Calculated properties

- Au4Ag2Pd (space group Cmmm): r2SCAN ρλ figure of merit along the worst transport axis 11.9 ×10⁻¹⁶ Ω m²
- MnPd5Zn4 (space group P4/mmm): r2SCAN ρλ figure of merit along the worst transport axis 20.0 ×10⁻¹⁶ Ω m²
- Ni3SnP4O16 (space group Pm): r²SCAN+U ρλ figure of merit along the worst transport axis 508 ×10⁻¹⁶ Ω m², degree of spin polarization of the current 100 %
- InAu2Ca2 (space group P4/mbm): r2SCAN ρλ figure of merit along the worst transport axis 15.2 ×10⁻¹⁶ Ω m²